Simulation summary

crystal; space group; case; theory; remark; result
LaCdSi; I41md; on the lattice of LaAgSi; DFT (PBEsol); -; lowest optical-branch frequency at the BZ center (negative for an imaginary mode) 67.85 cm-1
ordered Sn0.5Ge0.5S2; Pc, no. 7; -; PET-MAD-S 1.6 (machine-learned potential); -; K0 21 GPa
Al3CuRu2; Cmmm, no. 65; -; mBEEF; -; electronic density of states near the Fermi level (within about 0.2 eV) 0.304 states/eV per atom
Ge2Sn; Imm2; -; DFT (r2SCAN); -; electronic density of states near the Fermi level (within about 0.2 eV) 0.019 states/eV per atom
HgSiAsH; P3m1, no. 156; -; rev-vdW-DF2; without LO-TO splitting; top zone-centre optical mode 2075 cm-1
Al2CuLiSeTe3; P1, no. 1; -; PET-MAD-S 1.6 (machine-learned potential); -; "isotropic shear modulus μ (Hill approximation) 20.32 GPa; E_Hill 52.59 GPa; highest zone-center phonon frequency of the computed cell 365.4 cm-1; energy of mixing ΔE_mix (reference states: Cu2Al2SeTe3 and Li2Al2SeTe3, both in space group C2) 4.305 meV/atom; Poisson's ratio (Hill) 0.294; polycrystalline longitudinal elastic wave velocity vl 3.921 km/s"
Al4AsSb3; Amm2; at 2 GPa; DFT (r2SCAN); -; "longest Al–neighbour distance in the first coordination sphere 2.659 angstrom; volume change -3.095 %"
InScSSe; R3m, no. 160; -; DFT (PBEsol); -; "isotropic shear modulus μ (Hill approximation) 24.71 GPa; E_Hill 62.61 GPa; second-order elastic constant C11 80.71 GPa; second-order elastic constant C12 23.87 GPa; second-order elastic constant C13 24.87 GPa; second-order elastic constant C33 95.24 GPa"